Computed values

- hexagonal scandium gallium carbide Sc2GaC (P63/mmc, #194): r2SCAN meta-GGA vF (rms) 3.79 10⁵ m/s, plasma frequency for light polarized along a 4.49 eV, Drude plasma frequency for E ∥ b 4.49 eV, c-axis plasma energy ħω_p 0.67 eV
- rhombohedral scandium carbide Sc3C (R-3m, #166): r2SCAN meta-GGA vF (rms) 2.09 10⁵ m/s
- rhombohedral hafnium aluminum carbide Hf2Al4C5 (R-3m, #166): r2SCAN meta-GGA vF (rms) 3.83 10⁵ m/s, plasma frequency for light polarized along a 2.76 eV, Drude plasma frequency for E ∥ b 2.76 eV, c-axis plasma energy ħω_p 1.05 eV
- tetragonal rubidium strontium niobium oxide RbSrNb2O6 (P4/mmm, #123): r2SCAN meta-GGA vF (rms) 6.21 10⁵ m/s, plasma frequency for light polarized along a 3.77 eV, Drude plasma frequency for E ∥ b 3.77 eV, c-axis plasma energy ħω_p 3.87 eV
- hexagonal Cu-Hf-Ga compound Cu2HfGa (P63/mmc, #194): r2SCAN meta-GGA vF (rms) 4.91 10⁵ m/s, plasma frequency for light polarized along a 4.11 eV, Drude plasma frequency for E ∥ b 4.11 eV, c-axis plasma energy ħω_p 3.76 eV
- orthorhombic Nb-Ru-Zn compound Nb2Ru3Zn (Cmmm, #65): r2SCAN meta-GGA vF (rms) 5.00 10⁵ m/s, plasma frequency for light polarized along a 3.04 eV, Drude plasma frequency for E ∥ b 2.64 eV, c-axis plasma energy ħω_p 3.72 eV
- triclinic hafnium nitride Hf7N8 (P-1, #2): r2SCAN meta-GGA vF (rms) 7.37 10⁵ m/s, plasma frequency for light polarized along a 4.72 eV, Drude plasma frequency for E ∥ b 4.31 eV, c-axis plasma energy ħω_p 5.31 eV
- tetragonal titanium tantalum antimonide Ti2TaSb2 (P4/mbm, #127): r2SCAN meta-GGA vF (rms) 3.40 10⁵ m/s, plasma frequency for light polarized along a 3.50 eV, Drude plasma frequency for E ∥ b 3.50 eV, c-axis plasma energy ħω_p 2.39 eV
- FeSi-type PdAl: r2SCAN meta-GGA vF (rms) 6.19 10⁵ m/s, plasma frequency for light polarized along a 4.18 eV, Drude plasma frequency for E ∥ b 4.18 eV, c-axis plasma energy ħω_p 4.18 eV
- orthorhombic calcium gallium germanide Ca2GaGe (Amm2, #38): r2SCAN meta-GGA vF (rms) 5.07 10⁵ m/s, plasma frequency for light polarized along a 1.71 eV, Drude plasma frequency for E ∥ b 3.99 eV, c-axis plasma energy ħω_p 1.27 eV
- orthorhombic strontium silicide Sr3Si4 (Immm, #71): r2SCAN meta-GGA vF (rms) 4.22 10⁵ m/s, plasma frequency for light polarized along a 4.40 eV, Drude plasma frequency for E ∥ b 2.05 eV, c-axis plasma energy ħω_p 2.14 eV
- cubic scandium iridium silicide Sc4Ir7Si6 (Im-3m, #229): r2SCAN meta-GGA vF (rms) 3.32 10⁵ m/s, plasma frequency for light polarized along a 2.65 eV, Drude plasma frequency for E ∥ b 2.65 eV, c-axis plasma energy ħω_p 2.65 eV